Simulation summary

amorphous InGaZnO_x (In/Ga/Zn molar ratio 1/1/4), O atom (bonded to 1 Ga and 3 Zn; 3.81 Å from the defect) at an O vacancy holding one H (charge -1; as H on metal; the missing O was bonded to 4 Zn; nearest metals Zn at 1.9 Å, Zn at 2.1 Å, Zn at 2.1 Å, Zn at 2.8 Å and Zn at 3.0 Å) | r2SCAN (remark: not checked against measurements; a learned potential made the glass; it may ionize in a larger cell; metals trap two of the electrons, and in HSE06 such forms are almost never as stable as charge +1; without the cell's charged background, about 0.2 eV higher per unit of positive charge; with the core hole its sign may differ) | initial-state O 1s binding-energy shift (relative to its element's mean in the defect-free film): 0.83 eV | initial-state O 1s binding-energy shift (relative to the same atom without the defect): 0.18 eV
amorphous InGaZnO_x (In/Ga/Zn molar ratio 3/1/2), O atom (bonded to 3 In; 3.24 Å from the defect) at an O vacancy holding one H (charge +1; as H on metal; the missing O was bonded to 2 In and 2 Zn; nearest metals Zn at 1.9 Å, In at 2.1 Å, In at 2.9 Å, Zn at 3.1 Å and Ga at 3.1 Å) | r2SCAN (remark: not checked against measurements; a learned potential made the glass; without the cell's charged background, about 0.2 eV higher per unit of positive charge; with the core hole its sign may differ) | initial-state O 1s binding-energy shift (relative to its element's mean in the defect-free film): -0.66 eV | initial-state O 1s binding-energy shift (relative to the same atom without the defect): -0.23 eV
amorphous InGaZnO<sub>4</sub> quenched at 270 K/ps, O atom (bonded to 1 In and 2 Ga; 2.46 Å from the defect) at an O vacancy holding one H (charge -1; as H on metal; the missing O was bonded to 2 In and 1 Ga; nearest metals Zn at 1.5 Å, In at 1.9 Å, Zn at 2.1 Å, Zn at 2.6 Å and Ga at 3.0 Å) | r2SCAN (remark: not checked against measurements; a learned potential made the glass; metals trap two of the electrons, and in HSE06 such forms are almost never as stable as charge +1; includes a lasting rearrangement of the glass; without the cell's charged background, about 0.2 eV higher per unit of positive charge; with the core hole its sign may differ) | initial-state O 1s binding-energy shift (relative to its element's mean in the defect-free film): -0.11 eV | initial-state O 1s binding-energy shift (relative to the same atom without the defect): -0.04 eV
amorphous InGaO_x (In/Ga = 1/5), O atom (neighbours Ga at 1.86 Å (which has 4 O), Ga at 1.93 Å (4 O), Ga at 1.94 Å (4 O); 2.1 Å from the defect) at an O vacancy (charge +2; the missing O was bonded to 3 Ga; nearest metals Ga at 2.0 Å, Ga at 2.2 Å, Ga at 2.3 Å, Ga at 3.2 Å and Ga at 3.9 Å) | r2SCAN (remark: not checked against measurements; a learned potential made the glass; without the cell's charged background, about 0.2 eV higher per unit of positive charge; with the core hole its sign may differ) | initial-state O 1s binding-energy shift (relative to its element's mean in the defect-free film): 0.90 eV | initial-state O 1s binding-energy shift (relative to the same atom without the defect): 1.31 eV
amorphous In-Ga-Zn oxide (In:Ga:Zn = 1:1:2), O atom (bonded to 1 In, 1 Ga and 2 Zn; 3.96 Å from the defect) at an O vacancy (charge +2; the missing O was bonded to 1 In, 1 Ga and 2 Zn; nearest metals Zn at 1.7 Å, In at 2.3 Å, Ga at 2.5 Å, Zn at 3.1 Å and Zn at 3.3 Å) | r2SCAN (remark: not checked against measurements; a learned potential made the glass; includes a lasting rearrangement of the glass; without the cell's charged background, about 0.2 eV higher per unit of positive charge; with the core hole its sign may differ) | initial-state O 1s binding-energy shift (relative to its element's mean in the defect-free film): -0.01 eV | initial-state O 1s binding-energy shift (relative to the same atom without the defect): 0.10 eV
amorphous InGaZnO_x (In/Ga/Zn molar ratio 5/1/6), O atom (bonded to 2 In and 1 Zn; 2.91 Å from the defect) at an O vacancy (charge 0; the missing O was bonded to 2 In and 2 Zn; nearest metals Zn at 2.1 Å, In at 2.3 Å, Zn at 2.3 Å, In at 2.5 Å and Zn at 2.9 Å) | r2SCAN (remark: not checked against measurements; a learned potential made the glass; it may ionize in a larger cell; with the core hole its sign may differ) | initial-state O 1s binding-energy shift (relative to its element's mean in the defect-free film): 0.24 eV | initial-state O 1s binding-energy shift (relative to the same atom without the defect): 0.45 eV
amorphous In-Ga-Zn oxide (In:Ga:Zn = 1:2:1), O atom (bonded to 1 In and 2 Ga; 3.84 Å from the defect) at interstitial H (charge +1; as a hydroxyl; nearest metals In at 2.5 Å, Ga at 2.5 Å, In at 2.6 Å, Ga at 3.0 Å and Ga at 3.0 Å) | r2SCAN (remark: not checked against measurements; a learned potential made the glass; includes a lasting rearrangement of the glass; without the cell's charged background, about 0.2 eV higher per unit of positive charge; with the core hole its sign may differ) | initial-state O 1s binding-energy shift (relative to its element's mean in the defect-free film): -0.21 eV | initial-state O 1s binding-energy shift (relative to the same atom without the defect): -0.04 eV
amorphous InZnO_x (In/Zn = 1/3), O atom (bonded to 1 In and 4 Zn; 3.90 Å from the defect) at interstitial H (charge +1; as a hydroxyl; nearest metals Zn at 2.3 Å, Zn at 2.4 Å, Zn at 2.4 Å, Zn at 2.6 Å and Zn at 2.6 Å) | r2SCAN (remark: not checked against measurements; a learned potential made the glass; without the cell's charged background, about 0.2 eV higher per unit of positive charge; with the core hole its sign may differ) | initial-state O 1s binding-energy shift (relative to its element's mean in the defect-free film): 0.22 eV | initial-state O 1s binding-energy shift (relative to the same atom without the defect): 0.10 eV